DFT results

LAK gives a neutral Si interstitial in Ge3Si3N8 [R3] (28-atom cell, from the pure elements) (remark: doubtful: it includes the strain energy of another functional's geometry) a formation enthalpy of 8.39 eV. MACE-MPA-0+D3(BJ) (machine-learned potential) gives a neutral vacancy on the Se sublattice (6-fold site) in laitakarite (Bi4Se3) (in the selenium-rich limit, using a cell of 28 atoms) a formation enthalpy of 2.18 eV. DFT-PBEsol gives a neutral vacancy on the C sublattice in LaCo2C2 [I4/mmm, no. 139] (25-atom cell, chemical potentials of the pure elements) a formation enthalpy of 0.71 eV. PBE+D3(BJ) gives a neutral vacancy on the B sublattice in AlBAs2 [P-4m2, no. 115] (32-atom cell, chemical potentials of the pure elements) (remark: doubtful: it includes the strain energy of another functional's geometry) a formation enthalpy of 1.21 eV. PET-OMat-S (machine-learned potential) predicts that a neutral vacancy on the Ba sublattice (16-fold site) in K2BaSi4 [Ima2, no. 46] (28-atom cell, chemical potentials of the pure elements) has a formation enthalpy of 2.10 eV. PET-OMat-S (machine-learned potential) gives a neutral vacancy on the Al sublattice (site 2 of 6) in Al2PAs [Pm, no. 6] (24-atom cell, chemical potentials of the pure elements) (remark: doubtful: the cell, or its vacuum, may be too small for this result) a formation enthalpy of 3.21 eV. PET-MAD-S 1.6 (machine-learned potential) gives neutral antisite Cu on the Mg sublattice in MgCu2 [Fd-3m, no. 227] (in the copper-rich limit, using a cell of 24 atoms) a formation enthalpy of 0.42 eV. DFT-PBEsol gives neutral antisite Si on the Ge sublattice in GeSi3O8 [P2/m, no. 10] (48-atom cell, chemical potentials of the pure elements) a formation enthalpy of -3.24 eV. DFT (LDA) predicts that a neutral Si interstitial in fluorite-type CoSi2 [Fm-3m] (48-atom cell, Co-rich) (remark: doubtful) has a formation enthalpy of 2.35 eV. PET-OMat-S (machine-learned potential) predicts that neutral antisite W on the Mo sublattice in WMoSe4 [P-6m2, no. 187] (24-atom cell, chemical potentials of the pure elements) (remark: doubtful: it includes the strain energy of another functional's geometry) has a formation enthalpy of 0.41 eV. DFT-PBE predicts that a neutral vacancy on the Sn sublattice in TiSnS4 [I-4, no. 82] (30-atom cell, chemical potentials of the pure elements) (remark: doubtful: it includes the strain energy of another functional's geometry) has a formation enthalpy of 2.05 eV. DFT-PBEsol gives a neutral vacancy on the F sublattice (site 3 of 3) in Mg3FeF8 [Cmmm, no. 65] (24-atom cell, chemical potentials of the pure elements) a formation enthalpy of 5.83 eV. MACE-MPA-0 (machine-learned potential) gives a neutral Ta vacancy in TaSi2 [P3112] (27-atom cell, Ta-rich) a formation enthalpy of 3.40 eV. MACE-MPA-0 (machine-learned potential) predicts that a neutral Si vacancy (site 13 of 15) in GeSi15 [P3m1] (48-atom cell, Ge-rich) (remark: doubtful) has a formation enthalpy of 2.77 eV. PW91 gives a neutral vacancy on the Ta sublattice in B1 TaC (in the tantalum-rich limit, using a cell of 32 atoms) (remark: doubtful: it includes the strain energy of another functional's geometry) a formation enthalpy of 3.95 eV. MACE-MPA-0 (machine-learned potential) gives a neutral vacancy on the O sublattice in wurtzite ZnO (in the zinc-rich limit, using a cell of 36 atoms) a formation enthalpy of 1.15 eV.